Calculated properties

With r2SCAN+rVV10, we obtain for In1 Na1 Sb1 (space group P-3m1, trigonal) a volume of 31.0 Å³ per atom.

Calculations on O5 Sr1 Zr2 (space group P-3, trigonal) with DFT (r2SCAN) yield a density of 5.28 g/cm³, an energy above competing phases of 210 meV/atom and a cohesive energy of 6.86 eV/atom.